Within r²SCAN, hydrogen incorporated on the arsenic sublattice in ordered In0.25Al0.75As in P-43m (alloy with an ordered atomic arrangement) is found to have a QTAIM charge of the H atom with the defect in the +2 charge state of -0.70 e, a QTAIM charge of the H atom with the defect in the 0 charge state of -0.83 e, a QTAIM charge of the H atom with the defect in the -1 charge state of -0.77 e and a QTAIM charge of the H atom with the defect in the -2 charge state of -0.76 e.